| Compound | Space group | Case | Method | Remark | Result |
|---|---|---|---|---|---|
| epsilon-Ti2N | - | - | LAK | not checked against measurements | resistivity–mean free path product for transport along a, constant-λ approximation 20.5 ×10⁻¹⁶ Ω m²; ρ₀λ product along c (constant mean free path approximation) 7.34 ×10⁻¹⁶ Ω m²; direction-averaged ρ₀λ product (constant mean free path approximation) 12.8 ×10⁻¹⁶ Ω m² |
| (10-10) 180° domain wall in wurtzite AlP | - | zigzag 180° wall with IDB* atomic structure, -3% biaxial strain ⊥ P_s | PBEsol | not checked against measurements | domain wall energy 237.2 mJ/m²; domain-wall motion barrier per unit wall area 501.6 mJ/m²; difference in polarization between the domains on either side of the wall 197.8 μC/cm2 |
| one Ni atom on free-standing monolayer 1H-WS2 with a vacancy of one W and all its six S neighbours | - | - | RPBE on r²SCAN+rVV10 geometries | the same calculation in r2SCAN+rVV10 missed its lab check; the empty opening is metastable | E_bind at the most favourable binding site, free-atom reference, positive when bound 5.33 eV; relative energy of the deepest site (zero: adatom on pristine sheet) -2.96 eV |
| the gas-phase dissociative electron attachment e⁻ + Sn(NEtMe)3 → Sn(NEtMe)2 + NEtMe⁻ | - | - | ωB97M-V//ωB97X-D3(BJ) | not checked against measurements | thermodynamic threshold (T = 0 K) 0.18 eV |
| β-Ga2O3 | C2/m | N_O defect, 3-coordinated O site shared by two Ga tetrahedra, net charge -1, phonon–carrier scattering omitted, N_defect = 1×10^20 cm^-3 | HSE06 (partly with r²SCAN force constants) + T-matrix and Boltzmann transport | the same calculation in r2SCAN missed its lab check on dopants that give free carriers; the longest shear waves are probably too slow | mean phonon-defect scattering rate τ⁻¹ at 1 THz from the mass perturbation V_M alone 5.9e-05 ns⁻¹ |
| the aqueous conversion of [Al(HCO3)(OH)(H2O)4]⁺ (octahedral, singlet, ligand bound by 1 O, protonated at O) to [Al(HCO3)(OH)(H2O)3]⁺ (trigonal bipyramidal, singlet, ligand bound by 1 O, protonated at O) | - | balanced by liquid water; ligand, in any protonation state: carbonate | LC-ωPBE-D3(BJ)/SMD//B3LYP-D4 with no outer waters | not checked against measurements | standard Gibbs free energy change at 25 °C 14.4 kJ mol⁻¹ |
| gas-phase electron-impact dissociative ionization e + InCl2(PH3) → InCl(PH3)⁺ + Cl + 2e | - | - | ωB97M-V//ωB97X-D3(BJ) | not checked against measurements | thermodynamic threshold (T = 0 K) 10.43 eV |
| gas-phase dissociation W(CO)4(NCMe)⁻ → W(CO)4⁻ + MeCN | - | NCMe: acetonitrile | ωB97M-V//ωB97X-D3(BJ) | not checked against measurements | energy of dissociation at 0 K 0.82 eV |
| ullmannite-type PdSbS | P213 | at the r2SCAN equilibrium geometry | PBEsol | - | areal ballistic conductance for transport normal to the (001) plane 0.251 ×10¹⁵ S/m²; areal ballistic conductance for transport normal to the (110) plane 0.247 ×10¹⁵ S/m²; areal ballistic conductance for transport normal to the (111) plane 0.249 ×10¹⁵ S/m² |
| gas-phase reaction AlCl(OH)2 → AlCl(OH) + OH | - | - | ωB97M-V//PBE0-D3(BJ) | not checked against measurements | BDE at 298 K 537.4 kJ mol⁻¹; Gibbs free energy of reaction at 298 K and 1 bar 491 kJ mol⁻¹; Gibbs free energy of reaction at 500 K and 1 bar 459 kJ mol⁻¹; Gibbs free energy of reaction at 700 K and 1 bar 428 kJ mol⁻¹ |
| the gas-phase dissociation TMDSO → (CH3)2SiHOSiH(CH2)CH3 + H | - | parent molecule: 1,1,3,3-tetramethyldisiloxane | ωB97M-V//ωB97X-D3(BJ) | not checked against measurements | D_0 4.32 eV |
| wurtzite AlN | - | (O_N–B_Al) defect complex, lowest-energy configuration for each charge state | r2SCAN | not checked against measurements | V_rel (q = 0) -5.5 Å³; formation energy sensitivity to equibiaxial tensile strain in the (001) plane for the defect with charge 0, ∂E_form/∂ε 92 meV/%; rate of change of the formation energy with uniaxial-stress tensile strain along [100], q = 0, lowest value over orientations -7 meV/%; dE_f/dε for uniaxial stress ∥ [100] (ε > 0 in tension, q = 0, max. over orientations) 113 meV/% |